1. Ta2B2N [P-6m2]: PBEsol total magnetic moment per atom 0.00 μB/atom
2. CaFeC [P42/nnm]: r2SCAN formation enthalpy 0.17 eV atom⁻¹
3. TiNb3Zn [P4mm]: r2SCAN total magnetic moment per atom 0.00 μB/atom
4. NF3 [Pnma]: HSE06+D3 V/N 16.5 A^3/atom
5. AuHg2 [I4/mcm], (211) surface: r2SCAN (remark: perhaps lowered by a distortion) surface energy 0.38 J m-2
6. CdZnHf2N4 [P3m1]: r²SCAN+rVV10 formation enthalpy -1.12 eV atom⁻¹
7. Be4SiP4 [P-43m], (110) facet: r2SCAN surface energy 0.73 J m-2
8. Ba2CaMg2As2F4 [I4/mmm], gap: HSE06, wavelength: 193, thickness: 500: r²SCAN with independent particles and HSE06's gap polarization anisotropy of the absorption onset 0.25 eV, α at λ = 193 nm 118.04 per μm, photovoltaic efficiency limit for an absorber thickness of 500 nm 3.4 %, IPA optical dielectric constant 5.09